Formula	Symmetry	Case	Functional	Remark	Formation energy from the elements [eV atom⁻¹]	experiment
LaMnPdSb2	P4/nmm	-	r²SCAN	-	-0.75	-
HgGeZn2Te4	C2/m	-	GGA-PBEsol	-	-0.13	-
Zr4C2AsO	R-3m	-	SevenNet-l3i5 (machine-learned potential)	-	-1.35	-
RhMnSe4	C2/m	-	MACE-MPA-0 (machine-learned potential)	doubtful: it includes the strain energy of another functional's geometry	-0.41	-
In2B3As3Sb2	Imm2, orthorhombic	-	PET-OMat-S (machine-learned potential)	-	0.27	-
VNi5As	P4/mmm, tetragonal	-	GGA-PBEsol	-	-0.20	-
Pb2HgSSe2	Cmc2_1, orthorhombic	-	GGA-PBEsol	-	-0.36	-
Ni12In3Sn	P4/mmm	-	GGA-PBEsol	-	-0.10	-
LaTiP2	R-3m, rhombohedral	-	RPA@r2SCAN	-	-1.31	-
MnOsSi2	P2_1, monoclinic	-	PET-OMat-S (machine-learned potential)	-	-0.42	-
germanium(II) selenide	F-43m, cubic	-	TM	doubtful: it includes the strain energy of another functional's geometry	0.19	GeSe (Pnma): formation enthalpy = -50.3 kJ/mol (298.15 K, fluorine combustion calorimetry)
In2BiAs	P-4m2, tetragonal	-	rSCAN	doubtful: it includes the strain energy of another functional's geometry	-0.19	-
cubic perovskite SnTiO3	-	input space group Pmmm, No. 47	r²SCAN	doubtful: it includes the strain energy of another functional's geometry	-2.33	-
Mn2Fe2Ni3	Imm2, orthorhombic	-	GGA-PBEsol	doubtful	-0.01	-
Zr2WReS8	Pmm2, orthorhombic	-	SevenNet-0 (machine-learned potential)	doubtful: it includes the strain energy of another functional's geometry	-0.91	-
EuPd3In3	Pmmn	-	PBE+U	-	-0.56	-
CaPdGe	P2_1/c, monoclinic	-	GGA-PBEsol	-	-0.80	-
V4Pd5Pt3	C2, monoclinic	-	GGA-PBEsol	-	-0.43	-
CdHgZn8Se6Te4	C2, monoclinic	-	PET-OMat-S (machine-learned potential)	-	-0.54	-
Sr2BiTaO6	Fm-3m, cubic	-	GGA-PBEsol	-	-2.48	-
Cu2Cr3SbS8	R-3m, rhombohedral	-	SevenNet-0 (machine-learned potential)	-	-0.56	-
Nb4AlSn	I422, tetragonal	-	r2SCAN+SOC	-	-0.08	-
Sn7S6Se	R-3, rhombohedral	-	PET-MAD-S 1.6 (machine-learned potential)	-	-0.42	-
CdSn3S4	R-3m	-	r²SCAN	-	-0.46	-